According to PBEsol on HSE06 bands+SOC, hole-type charge carriers in 2H-silicon carbide has a drift mobility μ_d at T = 300 K of 140 cm²/(V s), a μ_w (300 K) of 300 cm²/(V s), a diffusion coefficient D at 300 K of 3.6 cm²/s, a carrier momentum relaxation time τ_m at T = 300 K of 94 fs, an acoustic phonon contribution to resistivity (to the nearest 5%) of 50 and a conductivity effective mass at 300 K of 1.2 m₀.
At the DFT (r2SCAN) level, BaAg2SnSe2S2 (space group C2) shows a Kurtz–Perry effective second-harmonic generation coefficient d_KP of 11.7 pm/V, a maximum second-order NLO coefficient d for co-polarized fundamental and SH waves of 16.4 pm/V and a Miller δ of 0.065 pm/V.
At the r2SCAN+rVV10 level, In4Sb3As (space group P-43m) shows a slope of ω(P) for the highest-energy phonon of 6.5 cm-1/GPa, a −∂ln ν/∂ln V for the topmost phonon mode of 1.63, a minimum Grüneisen coefficient of vibrational modes with wavenumbers of at least 50 cm-1 of 1.1 and an incompressibility of 49 GPa.
According to r2SCAN+rVV10, C10H8CoN6O4S2 (space group P-1) has a c_V(298 K) of 0.893 J/(g K).
At the DFT (r2SCAN) level, Ba3Sn2 (space group P43212) shows a barium phonon band centre of 70 1/cm and a tin phonon band centre of 87 1/cm.
At the DFT (r2SCAN) level, BaSr2O3 (space group P-3m1) (at 300 K) shows a phonon frequency below which 50% of the heat is carried for a grain size of 100 nm of 83 1/cm and a phonon frequency below which 90% of the heat is carried for a grain size of 100 nm of 254 1/cm.
At the r2SCAN+rVV10 level, BaGdCuTe3 (space group Cmcm) (at 300 K) shows a third-order force as a percentage of the second-order force for classical thermal displacements of 21, a percentage of the inverse lifetime of heat-carrying phonons due to four-phonon collisions of 13 and a percentage contribution of tunneling to thermal conductivity of 9.
At the r2SCAN+rVV10 and r2SCAN level, Cs2Pt3S4 (space group Fmmm) shows a band center of the strongest IR absorption of 283 1/cm, an absolute infrared intensity of the most intense band of 157 km/mol, a total intensity of the IR-active modes of 521 km/mol and a maximum polar LO phonon wavenumber of 316 1/cm.
According to r2SCAN+U, HfMoO4 (space group C2/m) has a u_rms(O) along a at 298 K of 0.078 angstrom, a root mean square displacement (RMSD) of O along the crystallographic b axis at 298 K of 0.078 angstrom and a root mean square atomic displacement (O, ∥ c, 298 K) of 0.067 angstrom.
According to r2SCAN+rVV10, As4Se2S3 (space group C2/c) has a Δa/a_0 in percent at a ΔV/V_0 of 1% of 0.24, a percent change in lattice parameter b per 1% change in volume of 0.38 and a per cent change in c-axis length for a unit-cell volume change of 1 per cent of 0.32.
At the r2SCAN+SOC level, NbFeP (space group Pnma) (remark: The undoped crystal's own electrons and holes change the coefficient by 10 μV/K or more up to 10²¹ per cm³ at 300 K, up to 10²¹ at 600 K and up to 10²¹ at 900 K, and the second set's often at heavier doping and lower temperature too. Those values, of which some even have their sign reversed, hang on the overlap, and on giving electrons and holes the same relaxation time. r2SCAN can close a real gap) shows an intrinsic S at 300 K of -4 μV K⁻¹, an intrinsic S at 600 K of -3 μV K⁻¹ and an intrinsic S at 900 K of 1 μV K⁻¹.
At the HSE06+SOC level, hole-type charge carriers in Bi2O3 (bismuth oxide) (space group Pbcn) shows a S at carrier concentration 1e+18 cm⁻³ and T = 600 K of 709 μV K⁻¹, a S at carrier concentration 1e+19 cm⁻³ and T = 600 K of 511 μV K⁻¹, a S at carrier concentration 1e+20 cm⁻³ and T = 600 K of 314 μV K⁻¹ and a S at carrier concentration 1e+21 cm⁻³ and T = 600 K of 125 μV K⁻¹.
At the r2SCAN+U level, BaFe4O7 (space group P63/m) (at 600 K) shows a lattice thermal conductivity of 2.3 W/(m K), a lattice thermal conductivity κ_l in the absence of isotopic disorder of 2.3 W/(m K), a lattice thermal conductivity at a grain size of 100 nm of 1.9 W/(m K), a lattice thermal diffusivity of 0.78 mm²/s, a constant-volume heat capacity of 2.91 MJ/(m³ K) and an anharmonic linewidth/frequency (heat-capacity-weighted, %) of 5.7.
At the r2SCAN+SOC level, hole-type charge carriers in CaSbAsO6 (space group P-31c) (remark: The holes are so heavy that they may hop rather than move in bands, which the calculation assumes) shows a S at carrier concentration 1e+18 cm⁻³ and T = 600 K of 856 μV K⁻¹, a S at carrier concentration 1e+19 cm⁻³ and T = 600 K of 658 μV K⁻¹, a S at carrier concentration 1e+20 cm⁻³ and T = 600 K of 460 μV K⁻¹ and a S at carrier concentration 1e+21 cm⁻³ and T = 600 K of 265 μV K⁻¹.
At the HSE06+SOC level, electron carriers in SrBiVO5 (space group P-1) shows a S at carrier concentration 1e+18 cm⁻³ and T = 300 K of -666 μV K⁻¹, a S at carrier concentration 1e+19 cm⁻³ and T = 300 K of -468 μV K⁻¹, a S at carrier concentration 1e+20 cm⁻³ and T = 300 K of -274 μV K⁻¹ and a S at carrier concentration 1e+21 cm⁻³ and T = 300 K of -104 μV K⁻¹.
At the DFT (r2SCAN) level, Zr2Pt2GaBi (space group I-42d) (remark: without LO-TO splitting) shows a maximum zone-center phonon frequency (no LO-TO splitting) of 228 1/cm.